Calculations on hcp Fe (P63/mmc) ([11-20], [1-100] shear strain component = +2.4%) with r2SCAN+rVV10 yield an electronic DOS in a window of about ±0.2 eV centered on the Fermi energy of 1.155 states/eV per atom, an avg. Fermi velocity vF of 3.729 10⁵ m/s, a strain energy per atom of 3.601 meV/atom and a shear stress τ of 4.887 GPa.

With SOGGA, we obtain for PdNiInSn (P4mm) (-1.2% uniaxial strain along [001]) an electronic DOS in a window of about ±0.2 eV centered on the Fermi energy of 0.368 states/eV per atom, an avg. Fermi velocity vF of 6.632 10⁵ m/s, a strain energy per atom of 1.431 meV/atom and a σ (uniaxial, tension positive) of -2.048 GPa.

With DFT (PBEsol), we obtain for manganese zinc nitride (Mn2Zn2N) (P4/mmm) an electronic DOS in a window of about ±0.2 eV centered on the Fermi energy of 0.632 states/eV per atom, a spin polarization around the Fermi energy of -32.34 %, a maximum local spin moment of 3.378 Bohr magnetons, a magnetocrystalline anisotropy per atom (positive favours an easy axis over an easy plane) of 0.072 meV/atom, a magnetocrystalline anisotropy constant K (K > 0 for an easy axis) of 0.949 MJ/m³ and an orbital moment of the most magnetic element of 0.023 Bohr magnetons.

Calculations on titanium zirconium vanadium telluride (TiZrVTe6) (Cm) ((001) plane strained biaxially by -0.8%) with HSE06 hybrid DFT yield an electronic DOS in a window of about ±0.2 eV centered on the Fermi energy of 0.192 states/eV per atom, a spin polarization around the Fermi energy of 13.29 % and a maximum local spin moment of 1.971 Bohr magnetons.

With DFT (PBEsol), we obtain for W4CuAgGa2 intermetallic (Pm) (biaxially strained by +3% in the (001) plane, cell otherwise fixed) an electronic DOS in a window of about ±0.2 eV centered on the Fermi energy of 0.496 states/eV per atom, a strain energy per atom of 35.73 meV/atom and a mean in-plane stress σ∥ (positive = tensile) of 11.12 GPa.

With r2SCAN meta-GGA, we obtain for Mn (P63/mmc) (under a pressure of 10 GPa, starting symmetry P63/mmc) an electronic DOS in a window of about ±0.2 eV centered on the Fermi energy of 1.168 states/eV per atom.

With r2SCAN meta-GGA, we obtain for V6CoPd intermetallic (Pm-3) an electronic DOS in a window of about ±0.2 eV centered on the Fermi energy of 1.284 states/eV per atom.

With DFT (PBEsol), we obtain for SrCaIrPtSn4 (Amm2) ((001) plane strained biaxially by +0.5%) an electronic DOS in a window of about ±0.2 eV centered on the Fermi energy of 0.387 states/eV per atom, a strain energy per atom of 0.646 meV/atom and a mean in-plane stress σ∥ (positive = tensile) of 0.846 GPa.

With DFT-LDA, we obtain for zirconium sulfide (Zr2S3) (C2/m) (-2.25% uniaxial deformation along [100]) an electronic DOS in a window of about ±0.2 eV centered on the Fermi energy of 0.468 states/eV per atom.

Calculations on Mg2Ni2Al intermetallic (Immm) with HSE06 hybrid DFT yield an electronic DOS in a window of about ±0.2 eV centered on the Fermi energy of 0.326 states/eV per atom.

With PBEsol+SOC, we obtain for CuInSe2 (R-3m) (+3% biaxial strain in the (0001) plane) an electronic DOS in a window of about ±0.2 eV centered on the Fermi energy of 0.500 states/eV per atom and an avg. Fermi velocity vF of 4.294 10⁵ m/s.

Calculations on Ta5Re3 (P4/mmm) with rVV10 yield an electronic DOS in a window of about ±0.2 eV centered on the Fermi energy of 0.319 states/eV per atom.

With r2SCAN-L, we obtain for platinum indium germanide (Pt5InGe) (P4/mmm) ((001) plane strained biaxially by -1.5%) an electronic DOS in a window of about ±0.2 eV centered on the Fermi energy of 0.402 states/eV per atom.

With r2SCAN meta-GGA, we obtain for PtAg3 (I4/mmm) (on the lattice of PtZn3) an electronic DOS in a window of about ±0.2 eV centered on the Fermi energy of 0.256 states/eV per atom, an avg. Fermi velocity vF of 10.23 10⁵ m/s, a polycrystalline shear modulus in the Voigt-Reuss-Hill approximation of 71.33 GPa, a Hill Young's modulus EH of 199.8 GPa, a second-order elastic constant C11 of 388.4 GPa and a second-order elastic constant C12 of 357.0 GPa.

Calculations on SrAuNiBiSb (P4/nmm) with r2SCAN meta-GGA yield an electronic DOS in a window of about ±0.2 eV centered on the Fermi energy of 0.367 states/eV per atom.

Calculations on TiFe5 (F-43m) with vdW-DF-cx (remark: doubtful) yield an electronic DOS in a window of about ±0.2 eV centered on the Fermi energy of 0.877 states/eV per atom, a spin polarization around the Fermi energy of -25.39 % and a maximum local spin moment of 2.834 Bohr magnetons.